DFT (r2SCAN) gives KClF2(11-20) surface [#166] (13.0 Å film) an ionization potential (IP) of 6.76 eV.

DFT (r2SCAN) gives the (001) surface of KScTi2O6 [C2/c] (5.9 Å film) an ionization potential (IP) of 6.08 eV.

optB88-vdW predicts that Tl2MnSnTe4(100) surface [#121] (12.6 Å film) (remark: not the ground state) has an ionization potential (IP) of 5.27 eV.

DFT-PBEsol predicts that the (001) surface of Ca3VN3 [Cmcm] (10.0 Å film) has an ionization potential (IP) of 2.93 eV.

hybrid DFT (HSE06) predicts that lanthanum yttrium sulfide(100) surface [#11] (15.6 Å film) has an ionization potential (IP) of 6.13 eV.

rev-vdW-DF2 gives a 2D sheet of Hf3Zr2S9Te [#8] (1 layer) (remark: doubtful) an ionization potential (IP) of 5.53 eV.

revTPSS predicts that theta-aluminium oxide(001) surface [#12] (10.9 Å film) has an ionization potential (IP) of 6.56 eV.

hybrid DFT (HSE06) gives YRhAu2(100) surface [#119] (8.3 Å film) an ionization potential (IP) of 3.69 eV.

DFT-PBEsol predicts that a (11-20) thin film of FrCrSe2 (about 8 Å thick (on the ordered crystal's own axes), with Cs for the outermost Fr) has an ionization potential (IP) of 2.94 eV.

hybrid DFT (HSE06) gives thallium hexafluorogermanate(11-20) surface [#164] (11.6 Å film) an ionization potential (IP) of 8.43 eV.

r2SCAN+D3(BJ)-ATM gives Rb2CdF2Cl2(100) surface [#139] (9.1 Å film) an ionization potential (IP) of 6.39 eV.

SG4 predicts that Al4PAs2Sb(100) surface [#121] (11.5 Å film) has an ionization potential (IP) of 4.96 eV.

hybrid DFT (HSE06) predicts that RbC(010) surface [#62] (9.4 Å film) has an ionization potential (IP) of 3.73 eV.

DFT-PBEsol gives a neutral S-site vacancy (site 5 of 5) in a sheet of WMo2S5Te (27-atom cell) (remark: doubtful) an ionization potential (IP) of 5.14 eV.

DFT (LDA) gives a 2D sheet of HfZrS3Se [#12] (5 layers) an ionization potential (IP) of 6.20 eV.

DFT-PBEsol predicts that RbBaHgBi(110) surface [#216] (8.9 Å film) has an ionization potential (IP) of 2.96 eV.

revTPSS gives a 2D sheet of InAlS2Se [#36] (2 layers) an ionization potential (IP) of 6.65 eV.

hybrid DFT (HSE06) gives CoRhF6(11-20) surface [#148] (5.0 Å film) an ionization potential (IP) of 9.13 eV.

WC predicts that a (11-20) film of SrIn2SnO6 (about 11 Å thick (on the ordered crystal's own axes), with S for the outermost O) has an ionization potential (IP) of 6.36 eV.

r2SCAN+D4 predicts that a 2D sheet of BiSbSeTe2 [#166] (3 layers) (remark: doubtful) has an ionization potential (IP) of 5.06 eV.

optPBE-vdW predicts that a P atom occupying an O lattice site (site 1 of 3) in a sheet of arsenic dioxide (1 in 16) (remark: doubtful) has an ionization potential (IP) of 7.54 eV.

MS1 gives the (010) surface of Ca2ScBiO6 [P21/c] (8.6 Å film) an ionization potential (IP) of 6.07 eV.

HSEsol predicts that Ge2Si5C(010) surface [#8] (5.5 Å film) (remark: doubtful: the cells may differ in a second way, such as a distortion that only some of them made, so their differences needn't come from the stated change) has an ionization potential (IP) of 5.16 eV.

N12 predicts that a 2D sheet of molybdenum(VI) nitride trichloride [#2] (1 layer) has an ionization potential (IP) of 7.64 eV.